Simulation summary

According to HSE06, ordered HgTe<sub>0.5</sub>S<sub>0.5</sub> (P1) has a calculated band gap of 1.2 eV.
According to HSE06, the (10-11) surface plane of Ni<sub>3</sub>Sn<sub>2</sub> (R-3m) (d<sub>slab</sub> = 13.2 Å) has a calculated band gap of 0.0 eV.
At the PBEsol+DMFT level, Mn<sub>4</sub>GaGe (Cmcm) shows a calculated band gap of 0.0 eV.
According to rVV10, an atomically thin sheet of HfTaSnSe<sub>6</sub> (Cm) (1-layer) has a calculated band gap of 0.0 eV.